{"compound": "Si dangling bond (backed by two C and one O) with added H near the interface of SiO2 on 3C-SiC(001)", "system": "0.7 Å into the 3C-SiC from interface 1", "method": "HSE06", "remark": "one site in one model; a lower structure may be missing; this method missed its lab check", "binding energy (positive if bound) relative to interstitial H 3.5 Å into the 3C-SiC (Fermi level at the VBM of 3C-SiC) [eV]": 0.61, "binding energy (positive if bound) relative to interstitial H 3.5 Å into the 3C-SiC (Fermi level at mid-gap of 3C-SiC) [eV]": 2.83, "binding energy (positive if bound) relative to interstitial H 3.5 Å into the 3C-SiC (Fermi level at the CBM of 3C-SiC) [eV]": 3.38}